Simulation summary

r2SCAN meta-GGA run on tetragonal CrLiH2 (P4/nmm) finished: net moment = 0.00 μB per atom
DFT (PBE) run on hexagonal lead aluminate (PbAl2O4) (P6_3) finished: net moment = 0.00 μB per atom
r2SCAN meta-GGA run on orthorhombic NiNa2Ge (Cmcm) finished: net moment = 0.00 μB per atom
r2SCAN+U run on tetragonal FeLiK2F6 (P4/mmm) finished: net moment = 0.00 μB per atom
r2SCAN meta-GGA run on monoclinic BeLu2O4 (P2_1/m) finished: net moment = 0.00 μB per atom
r2SCAN+D4 run on orthorhombic MoZn3N4 (Pmn2_1) finished: net moment = 0.00 μB per atom
r2SCAN meta-GGA run on Na3MgHP2O8 (P-1) finished: net moment = 0.00 μB per atom
r2SCAN+U run on orthorhombic Fe3MgO5 (Cmcm) finished: net moment = 0.00 μB per atom
r2SCAN+rVV10 run on cubic TlRbTe (F-43m) finished: net moment = 0.00 μB per atom
r2SCAN meta-GGA run on rhombohedral Au9Na11 (R-3m) finished: net moment = 0.00 μB per atom
r2SCAN meta-GGA run on hexagonal Sr2SBr2 (P6_3mc) finished: net moment = 0.00 μB per atom
r2SCAN+U run on orthorhombic MnSr3BaO5 (Pmmn) finished: net moment = 0.00 μB per atom